1. B-type erbium oxyorthosilicate, temp. 600 K: DFT (r2SCAN) cubic forces at classical thermal displacements percent of harmonic 19, four phonon percent of heat carrying phonons scattering 14, tunnelling percent of conductivity 27
2. Cd2GeP4Si (No. 82), temp. 600 K: DFT (r2SCAN) cubic forces at classical thermal displacements percent of harmonic 24, four phonon percent of heat carrying phonons scattering 18, tunnelling percent of conductivity 2
3. hafnium triselenide (No. 11), temp. 600 K: r2SCAN+rVV10 cubic forces at classical thermal displacements percent of harmonic 25, four phonon percent of heat carrying phonons scattering 18, tunnelling percent of conductivity 6
4. CoTiTeO6 (P-31c), at 300 K: r2SCAN+U cubic forces at classical thermal displacements percent of harmonic 13, four phonon percent of heat carrying phonons scattering 6, tunnelling percent of conductivity 5
5. Ba2Sn (No. 62), temp. 600 K: DFT (r2SCAN) cubic forces at classical thermal displacements percent of harmonic 30, four phonon percent of heat carrying phonons scattering 17, tunnelling percent of conductivity 31
6. OSc2Se2 (No. 12), temp. 300 K: DFT (r2SCAN) cubic forces at classical thermal displacements percent of harmonic 17, four phonon percent of heat carrying phonons scattering 8, tunnelling percent of conductivity 3
7. hexagonal tantalum heminitride (No. 162), temp. 600 K: DFT (r2SCAN) cubic forces at classical thermal displacements percent of harmonic 17, four phonon percent of heat carrying phonons scattering 16, tunnelling percent of conductivity 1
8. Nd4O4Se3 (No. 38), temp. 300 K: DFT (r2SCAN) cubic forces at classical thermal displacements percent of harmonic 17, four phonon percent of heat carrying phonons scattering 6, tunnelling percent of conductivity 4
9. BiNSr4Te (No. 107), temp. 300 K: r2SCAN+rVV10 cubic forces at classical thermal displacements percent of harmonic 17, four phonon percent of heat carrying phonons scattering 13, tunnelling percent of conductivity 5
10. HfO4Sn (No. 65), temp. 600 K: DFT (r2SCAN) cubic forces at classical thermal displacements percent of harmonic 19, four phonon percent of heat carrying phonons scattering 7, tunnelling percent of conductivity 3
11. Cs5Nb2S4Br9 (Immm), at 300 K: r2SCAN+rVV10 cubic forces at classical thermal displacements percent of harmonic 20, four phonon percent of heat carrying phonons scattering 12, tunnelling percent of conductivity 20
12. AlAsGaP (No. 160), temp. 300 K: DFT (r2SCAN) cubic forces at classical thermal displacements percent of harmonic 15, four phonon percent of heat carrying phonons scattering 8, tunnelling percent of conductivity 0.00